Cu2ZnO3 (space group P-3m1)
functional: SevenNet-l3i5 (machine-learned potential)
lowest optical phonon at the zone centre (negative if imaginary): -177.4 cm⁻¹

CrB-type NbB, +1% uniaxial strain along [010]
functional: SevenNet-0 (machine-learned potential)
lowest optical phonon at the zone centre (negative if imaginary): 130.5 cm⁻¹

D022 Al₃V
functional: MACE-MPA-0 (machine-learned potential)
lowest optical phonon at the zone centre (negative if imaginary): 197.7 cm⁻¹

Ga₂LiGe (space group Fm3̄m)
functional: DFT-PBEsol
lowest optical phonon at the zone centre (negative if imaginary): 98.49 cm⁻¹